DFT (r2SCAN) gives GaInSe2 (P-6m2) a calculated energy band gap of 0.91 eV.